When CuLaBaBO5 in P4bm (strained +4.5% in shear between [001] and [100]) is calculated with r²SCAN, the mean density of states in a window of roughly ±0.4 eV centred on EF is 0.098 states/eV per atom, the energy difference ΔE with respect to the unstrained lattice is 3.736 meV per atom and the τ is 2.032 GPa.
We ran LDA on CdO in Fm-3m (remark: doubtful) and found that its mean density of states in a window of roughly ±0.4 eV centred on EF is 0.054 states/eV per atom.
When NbSiC2 in Pm (biaxial ε∥ = +1.2%, (001) plane) is calculated with PBEsol, the mean density of states in a window of roughly ±0.4 eV centred on EF is 0.316 states/eV per atom, the energy difference ΔE with respect to the unstrained lattice is 3.028 meV per atom and the ⟨σ∥⟩ (tension positive) is 3.859 GPa.
When Cd3S2Se in P2/m (-0.8% biaxial strain in the (001) plane) is calculated with PBEsol, the mean density of states in a window of roughly ±0.4 eV centred on EF is 0.111 states/eV per atom, the energy difference ΔE with respect to the unstrained lattice is 1.041 meV per atom and the ⟨σ∥⟩ (tension positive) is -1.002 GPa.
We ran LDA on Mo2Nb2SSe7 in P3m1 (uniaxially strained by -1.6% along [1-100]) (remark: doubtful) and found that its mean density of states in a window of roughly ±0.4 eV centred on EF is 0.389 states/eV per atom.
We ran RPBE on CuAgRbBr4 in P42/mmc (biaxial ε∥ = -2%, (100) plane) and found that its mean density of states in a window of roughly ±0.4 eV centred on EF is 0.301 states/eV per atom, its energy difference ΔE with respect to the unstrained lattice is 1.833 meV per atom and its ⟨σ∥⟩ (tension positive) is -0.462 GPa.
When LiSb2 in Pa-3 is calculated with revTPSS, the mean density of states in a window of roughly ±0.4 eV centred on EF is 0.623 states/eV per atom.
When NiCo2RuSi8 in R3m (P = 7.5 GPa) is calculated with r²SCAN, the mean density of states in a window of roughly ±0.4 eV centred on EF is 0.277 states/eV per atom.
When CaNi4O8 in R-3m is calculated with PBE (remark: doubtful), the mean density of states in a window of roughly ±0.4 eV centred on EF is 0.495 states/eV per atom and the spin polarization near EF is 35.64 %.
When Pt5SSe5Te4 in P3m1 is calculated with r²SCAN+rVV10 (remark: doubtful: the average over energy may be far from the value at the Fermi level itself, and can even change the other way), the mean density of states in a window of roughly ±0.4 eV centred on EF is 0.295 states/eV per atom.
When WZr2SnS8 in P3m1 is calculated with PBE+SOC, the mean density of states in a window of roughly ±0.4 eV centred on EF is 0.206 states/eV per atom.
We ran r²SCAN on W3TaSe4Te4 in P3m1 and found that its mean density of states in a window of roughly ±0.4 eV centred on EF is 0.203 states/eV per atom.
When WRu3O8 in Pmmm (+1% biaxial strain in the (001) plane, other dimensions held) is calculated with PBEsol, the mean density of states in a window of roughly ±0.4 eV centred on EF is 0.755 states/eV per atom, the energy difference ΔE with respect to the unstrained lattice is 4.250 meV per atom and the ⟨σ∥⟩ (tension positive) is 6.894 GPa.
When BAl3C3 in P63/mmc is calculated with PBE, the mean density of states in a window of roughly ±0.4 eV centred on EF is 0.058 states/eV per atom.
When La5Sn3 in P63/mcm is calculated with RPBE, the mean density of states in a window of roughly ±0.4 eV centred on EF is 1.062 states/eV per atom.
When Ba3HfSn2S9 in Cmmm is calculated with LDA (remark: doubtful), the mean density of states in a window of roughly ±0.4 eV centred on EF is 0.261 states/eV per atom.
When PdTiSi2 in Pmc21 (biaxial ε∥ = +2%, (010) plane) is calculated with PBE, the mean density of states in a window of roughly ±0.4 eV centred on EF is 0.568 states/eV per atom, the energy difference ΔE with respect to the unstrained lattice is 5.535 meV per atom and the ⟨σ∥⟩ (tension positive) is 2.835 GPa.
We ran PBE on Ti2NbCN2 in Amm2 (+0.5% biaxial strain in the (100) plane) and found that its mean density of states in a window of roughly ±0.4 eV centred on EF is 0.388 states/eV per atom.
We ran PBE+D3(BJ) on Nb2S3Se in P-3m1 (remark: doubtful) and found that its mean density of states in a window of roughly ±0.4 eV centred on EF is 0.689 states/eV per atom.
We ran revPBE on Mg2Ca in P63/mmc and found that its mean density of states in a window of roughly ±0.4 eV centred on EF is 0.670 states/eV per atom.
We ran PBEsol on C14 Mn2Ti (uniaxially strained by +3% along [1-100]) and found that its mean density of states in a window of roughly ±0.4 eV centred on EF is 1.294 states/eV per atom, its energy difference ΔE with respect to the unstrained lattice is 5.112 meV per atom and its uniaxial stress (+ tensile, − compressive) is 4.818 GPa.
When PdBi in P21/c is calculated with PBEsol, the mean density of states in a window of roughly ±0.4 eV centred on EF is 0.447 states/eV per atom and the ΔE (vs. Cmc21 phase) is -3.88 meV per atom.
We ran LDA on Ir3Ru4 in P3m1 (uniaxially strained by +0.75% along [11-20]) and found that its mean density of states in a window of roughly ±0.4 eV centred on EF is 0.880 states/eV per atom.
We ran LDA (VWN) on HfVAlC in P-3m1 (P-3m1 order with 25% unlike pairs) and found that its mean density of states in a window of roughly ±0.4 eV centred on EF is 0.538 states/eV per atom.
When TaMo in I41/amd is calculated with r²SCAN, the mean density of states in a window of roughly ±0.4 eV centred on EF is 0.803 states/eV per atom and the ΔE relative to the Cmmm configuration is 9.025 meV per atom.
We ran revPBE on Ta5MoC6 in C2/m (+5.4% shear strain between [010] and [001]) and found that its mean density of states in a window of roughly ±0.4 eV centred on EF is 0.344 states/eV per atom.
We ran r²SCAN on Ge3Si8C in Cm (uniaxially strained by -1.5% along [100]) and found that its mean density of states in a window of roughly ±0.4 eV centred on EF is 0.058 states/eV per atom, its energy difference ΔE with respect to the unstrained lattice is 1.239 meV per atom and its uniaxial stress (+ tensile, − compressive) is -1.321 GPa.
When V5ZrCN5 in P3m1 is calculated with PBEsol, the mean density of states in a window of roughly ±0.4 eV centred on EF is 0.458 states/eV per atom.
We ran PBE on Zr2CN in C2/c and found that its mean density of states in a window of roughly ±0.4 eV centred on EF is 0.263 states/eV per atom and its ΔE relative to the C2/m configuration is -0.216 meV per atom.
When TlSbSTe in Pmm2 is calculated with rVV10 (remark: doubtful), the mean density of states in a window of roughly ±0.4 eV centred on EF is 0.494 states/eV per atom.
We ran PBE on CrTiNb2N4 in P2/m (constrained to the Hf2TiCrN4 lattice) and found that its mean density of states in a window of roughly ±0.4 eV centred on EF is 0.573 states/eV per atom and its maximum atom-resolved spin moment is 2.084 μB.
When IrMn in P4/mmm is calculated with PBEsol (remark: doubtful: the run may have ended in a false, metastable or unconverged electronic or spin state), the mean density of states in a window of roughly ±0.4 eV centred on EF is 0.982 states/eV per atom and the maximum atom-resolved spin moment is 2.028 μB.